Calculated properties

amorphous In-Ga-Zn oxide (In:Ga:Zn = 2:1:1), In atom (neighbours O at 2.02, 2.10, 2.12, 2.14 and 2.17 Å; nearest metal Ga at 3.11 Å), defect-free, quenched sample 2; r2SCAN (remark: not checked against measurements; a learned potential made the glass); ΔE_B(In 1s, initial state) with respect to the pristine-film In average -0.24 eV
the fcc Cu(111) / MnP-type PdSi(010) junction, listed from the bottom up, matched at 24:4 surface cells, strained by up to 1.4%, each crystal's close-packed rows turned from the last one's by 5°; r2SCAN (remark: this method missed its lab check; an idealized interface); adhesion work of PdSi atop Cu 2.44 J m⁻²
A-lanthanum sesquioxide, vacancy-mediated nitrogen diffusion on the oxygen sublattice, path: the lowest for long-range travel within one plane, charge -1; HSE06 (remark: a rival form or path lies close; not checked against measurements); lowest principal component of the activation elastic dipole tensor, transition state minus the orientation average of the ground state (positive if the crystal expands) 0.1 eV; second-largest eigenvalue of the migration dipole tensor P_sad − ⟨P_gs⟩, ground state averaged over its orientations, positive sign for dilation 2.0 eV; highest principal value of the activation elastic dipole tensor (saddle point minus orientation-averaged ground state, positive for expansion) 3.8 eV
heterobilayer with WS2 on top of polar CuGaP2Se6, 2×2 on 1×1 cells, the polar layer strained to fit; r2SCAN+rVV10 (remark: not checked against measurements); CuGaP2Se6 layer strain (biaxial) 0.47 %; magnitude of the electrostatic potential step across a lone CuGaP2Se6 layer on this lattice 0.358 V; WS2 layer strain (biaxial) 0.00 %
bare Cu(111), reaction Mo(NtBu)2(NMe2)2 → C12H29MoN4* + H* (by C-H scission; Mo(NtBu)2(NMe2)2 = bis(tert-butylimido)bis(dimethylamido)molybdenum), 1.48 nm² cell; optB88-vdW//r2SCAN+rVV10 (remark: r2SCAN+rVV10 missed its lab check on barriers); surface reaction barrier starting from the adsorbed state 1.10 eV; saddle-point energy relative to the isolated reactants -0.33 eV
wurtzite AlN with 8.33% Sc on the cation sublattice, (0001) layer under equibiaxial strain of -2%, one Al44Sc4N48 special quasi-random cell, domain-wall-free polarity inversion through the h-BN-like layered structure; r2SCAN+rVV10; P_sp (half the switching charge along c) 139.7 μC/cm2; average relative displacement of anions and cations on polarization reversal 1.236 Å; path-averaged effective charge of an anion -2.93 e
dimerized Si(100)-(2×1) with one terminal Si-F bond per dimer atom, etch step (*Si)2(*SiF)Si• + CH3Cl(g) → (*Si)2(*SiF)SiCl + CH3(g) (the dangling bond taking Cl from CH3Cl), simulation cell of 1.18 nm²; HSE06-D3(BJ)//r2SCAN+rVV10 (remark: its k-points omit Γ, so the gap may be too wide); calculated initial thin-slab band gap including surface states 1.44 eV; vacuum-referenced highest occupied eigenvalue of the slab prior to the step -6.73 eV; position of the slab's lowest empty level prior to reaction, with the vacuum level set to zero -5.29 eV; calculated E_gap (thin slab, incl. surface states, TS) 1.01 eV; calculated thin-slab E_gap incl. surface states after reaction and desorption of any volatile product 1.89 eV; highest occupied orbital energy ε_HOMO of the slab relative to E_vac (post-step, any volatile product removed) -7.04 eV
bare Co(0001), reaction Ru(dmbd)(CO)3 → C9H9O3Ru* + H* (by C-H scission; Ru(dmbd)(CO)3 = tricarbonyl(2,3-dimethylbutadiene)ruthenium), 0.84 nm² cell; RPBE//r2SCAN+rVV10 (remark: r2SCAN+rVV10 missed its lab check on barriers; crowded by its periodic images); surface reaction barrier starting from the adsorbed state 0.76 eV; saddle-point energy relative to the isolated reactants 0.84 eV